First-principles data

With r²SCAN, we obtain for Rb6Pb6Ti4Si2O21 in P-31m a shear modulus of 22 GPa and a Young's modulus of 55 GPa.

Calculations on Cs2TeBrClF4 in P-1 with r²SCAN yield a formation energy of -2.24 eV/atom.

Calculations on a (211)-oriented In2SbP surface in I-42d with r2SCAN+rVV10 yield a surface energy of 0.74 J/m2.

Calculations on KNb4O4N in P4/mmm with r²SCAN yield a bulk modulus of 117 GPa.

With r²SCAN, we obtain for a (100)-oriented Zr3AlGe2Si3 surface in Fdd2 a surface energy of 1.46 J/m2.

Calculations on Tm6MgSb2 in P-62m with r²SCAN yield a formation energy of -0.55 eV/atom.

With r2SCAN, against HSE06's band edges, we obtain for Ga on Ge's site in Li2Ag8Be5Ge4SiS20 in I-4 a defect's donor level, below the conduction-band bottom of 2.93 eV, a dopant acceptor level above the valence-band top of 0.22 eV and a defect's deepest level, from the nearer band edge of 0.22 eV.

Calculations on double perovskite Ca2InTaO6 with HSE06 yield a formation energy of -2.78 eV/atom.

Calculations on the (01-13) facet of bismuth telluroiodide (BiTeI) in P3m1 with r2SCAN+D4 (remark: may be polar) yield a surface energy of 0.29 J/m2.

Calculations on B5C2N5 in Cc with r2SCAN+rVV10 yield a volume of 8.8 Å³/atom.

With HSE06, we obtain for chalcopyrite zinc silicon arsenide a calculated least direct gap of 1.78 eV, a calculated band gap with spin-orbit coupling of 1.72 eV, a density of 4.66 g/cm³ and an energy above competing phases of -92 meV/atom. As measured, it has a smallest direct gap of 2.13 eV (300 K, A transition, electroreflectance), a band gap of 1.74 eV and a density of 4.7 g/cm³ (chalcopyrite).

Calculations on silver gallium oxide (AgGaO2) in Pna2_1 with HSE06 yield a net magnetic moment of 0.00 μB/atom.

With r2SCAN, against HSE06's band edges, we obtain for a Li_Mg center in Mg2SeS in Pmc2_1 a defect's deepest level, from the nearer band edge of 1.38 eV and a dopant acceptor level above the valence-band top of 1.38 eV.

With r2SCAN+rVV10, we obtain for Sn3Sb4 in R-3m a net magnetic moment of 0.00 μB/atom.

Calculations on KCa2Mo2O8(OH)·H2O in Cm with r²SCAN yield a calculated band gap of 4.62 eV.

Calculations on TlCuZn6Be6S14 in R3 with r²SCAN yield a shear modulus of 42 GPa and a Young's modulus of 108 GPa.

Calculations on Cu5S3 in C2/m (spin-unpolarized) with r²SCAN yield a volume of 16.0 Å³/atom.

With r2SCAN+rVV10, we obtain for RbGa6Ge in P-3m1 a density of 4.68 g/cm³, a cohesive energy of 2.96 eV/atom and a states at Fermi level of 0.191 per eV per atom.

With r2SCAN+U+rVV10, we obtain for a (130)-oriented K3Co5O10 surface in C222_1 (remark: perhaps lowered by a distortion) a surface energy of 1.44 J/m2.

With r²SCAN, we obtain for KSr7V4O16TeBr in P1 a bulk modulus of 38 GPa.

Calculations on Ni3SeS in R3 with PBEsol yield a density of 7.01 g/cm³, an energy above competing phases of 3 meV/atom and a states at Fermi level of 0.39 per eV per atom.

Calculations on a (111)-oriented PdBi2 surface in Fm-3m with RPBE yield an adsorption energy of COOH by RPBE of 0.37 eV, an adsorption energy of HCOO by RPBE of -0.39 eV and an adsorption energy of COOH less that of HCOO by RPBE of 0.76 eV.

Calculations on BaHg6In14Se14 in P-6 with r2SCAN+rVV10 yield a volume of 30.1 Å³/atom.

With r2SCAN+DMFT at 600 K, we obtain for Ba4MnO6 in I4/mmm (double counting: following, kelvin: 600) a magnetic ions' share of the states at the poorer edge of the gap by DMFT, taken as 0 if there is no gap or a wide band sets it of 44 %.

With r²SCAN, we obtain for the (111) surface of TaCoPtZn in F-43m a surface energy of 2.39 J/m2.

Calculations on Ti33N38 in P4/mmm with r²SCAN yield a volume of 11.0 Å³/atom.

With r²SCAN, we obtain for Li4Mg3O5 in R-3m a formation energy of -2.45 eV/atom.

Calculations on FePd2 in P6_3/mmc with r²SCAN yield a mean surface energy of the equilibrium shape of 1.50 J/m², a share of the equilibrium shape on its main form of face of 32 %, a flatness of the equilibrium shape of 1.31, an elongation of the equilibrium shape of 1, a sphericity of the equilibrium shape of 0.91 and a formation energy of a 5 nm particle of 0.060 eV per atom.

Calculations on Hf2Zr4C4O3 in P2_1/m with PBEsol yield a formation energy of -1.78 eV/atom.

Calculations on the (110) facet of strontium metatantalate (SrTa2O6) in P4/m with r²SCAN (remark: perhaps lowered by a distortion) yield a surface energy of 1.40 J/m2.

Calculations on the (010) surface of Sm2O2(CO3) in Cmcm with r²SCAN yield a surface energy of 0.86 J/m2.

With r2SCAN+rVV10, we obtain for RaB2O4 in R-3c a shear modulus of 13 GPa and a Young's modulus of 35 GPa.